PBEsol ΔSCF on r2SCAN+rVV10 geometries gives a surface Zr atom (bonded to 7 O, and to N of the adsorbate; 1.4 Å below the adsorbate-free surface's top heavy atom) beside the adsorbed product of the step O-H* + Ta(NMe2)5 → O-Ta(NMe2)4* + HNMe2 on hydroxylated monoclinic ZrO2(001), with 7.5 bridging OH per nm² (coverage 0.93 per nm²) (remark: its lab check passed, but had no case like this; its calibration, in a metal, may not carry over; the product may have lower forms; less sure for a transition metal in a compound) a Zr 3d5/2 binding energy (referenced to the vacuum level of the adsorbate-free surface, calibrated to one measured line) of 186.22 eV.